DFT results

Q: What does PET-OMAD-S (machine-learned potential) give for orthorhombic TiSiO4 (Cmmm, #65) (P = 5 GPa)?
A: The average volume per atom is 8.9 A^3/atom.

Q: What does PBEsol0 give for rhombohedral LiAuH2 (R-3m, #166)?
A: The average volume per atom is 10.3 A^3/atom.

Task: estimate the optB88-vdW result for tetragonal AgPt5 (P4/mmm, #123).
Answer: E_f 0.01 eV atom⁻¹

Q: What does revTPSS give for Sn2GeSi (P-4m2) (-1.5% biaxial strain in the (001) plane, other dimensions held)?
A: The energy relative to the unstrained structure is 5.220 meV atom⁻¹ and the mean in-plane normal stress in the tension-positive convention is -2.078 GPa.

Q: What does MACE-MPA-0 (machine-learned potential) give for monoclinic Ti2Pd3 (C2/m, #12)?
A: The E_f is -0.58 eV atom⁻¹.

Q: What does HSE06 give for K2Na2SeTe (P4mm)?
A: The density ρ is 2.853 g/cc, the ⟨d_NN⟩ is 3.136 Å, the unit-cell parameter a is 4.896 Å, the lattice constant c is 8.031 Å and the average K-site bond length (9 nearest neighbors) is 3.652 Å.

Q: What does rVV10 give for trigonal Hf2VSe4Te2 (P3m1, #156)?
A: The c13 is 12.73 GPa, the c33 is 43.08 GPa, the c44 is 11.66 GPa, the maximum local spin moment is 1.373 μ_B and the isotropic Poisson ratio (VRH) is 0.263.

Task: estimate the DD-RSH-CAM result for tetragonal ordered CdS0.6Se0.4 (I-4m2, #119) (+2% strain applied along the [001] axis).
Answer: theoretical band gap E_g 2.11 eV

Q: What does r2SCAN+rVV10 give for L12 FePd3?
A: The magnetic moment is 1.10 μ_B/atom.
In experiments on FePd3 (Pm-3m), the saturation moment per atom is 1.1 μB (Cu3Au type, polycrystal, atomically ordered, extrapolated to 0 K, magnetisation).

Task: estimate the HSE06 result for rhombohedral ordered Mg0.5Cd0.5S (R3m, #160) (+1.5% equibiaxial strain in (0001)).
Answer: theoretical band gap E_g 2.94 eV

Q: What does r2SCAN give for rhombohedral ordered Sn0.4Si0.2Ge0.4 (R3m, #160) (P = 6 GPa) (remark: without LO-TO splitting)?
A: The maximum zone-center phonon frequency (no LO-TO splitting) is 402 cm^-1.

Task: estimate the AM05 result for hexagonal Mn3Pb (P63/mmc, #194).
Answer: average volume per atom 13.9 A^3/atom

Task: estimate the MS2 result for rhombohedral Zr2VAl3 (R-3m, #166).
Answer: magnetic moment 0.24 μ_B/atom

Q: What does HISS give for cubic Ga4AsBi3 (P-43m, #215)?
A: The average volume per atom is 28.9 A^3/atom.

Task: estimate the HSE06 result for triclinic B6N2P2SbAs (P1, #1).
Answer: E_f -0.15 eV atom⁻¹

Q: What does PBEsol give for triclinic ordered SbTeSe0.75S0.25 (P1, #1)?
A: The Voigt–Reuss–Hill shear modulus is 11.36 GPa, the VRH Young's modulus is 28.96 GPa, the Γ-point frequency of the computational cell's topmost phonon branch is 297.4 cm^-1, the E_mix (ref. SbTeSe and SbTeS, both C2/m) is 1.989 meV atom⁻¹, the isotropic Poisson ratio (VRH) is 0.275 and the polycrystalline longitudinal sound velocity is 2.456 km/s.